Crystal	Space group	System	Functional	Remark	net spin magnetization integrated over the cell [Bohr magnetons]	max. atomic spin moment m_s [Bohr magnetons]
monoclinic Mg4 N8 Si3 Sn1	C2, No. 5	neutral missing magnesium atom (VMg) (site 3 of 3), 32-atom supercell	PBE+D3(BJ)	-	2	0.493
B2 ScRh	-	neutral rhodium-on-scandium antisite (RhSc), 32-atom supercell	r²SCAN+D3(BJ)-ATM	doubtful: the moment doesn't fit the electron count, so bands are partly filled on this k-mesh	1.446	0.583
trigonal Mo1 S1 Te1	P-3m1, No. 164	neutral tellurium-on-molybdenum antisite (TeMo), (0001) biaxial strain ε = +3% (indexed on the ordered crystal's axes), 24 atoms per cell	HSE06	doubtful: the moment doesn't fit the electron count, so bands are partly filled on this k-mesh	0.528	0.067
trigonal Ga3 In1 N4	P3m1, No. 156	neutral missing nitrogen atom (VN) (site 1 of 4), 32-atom supercell	PBEsol	doubtful	0.132	0.014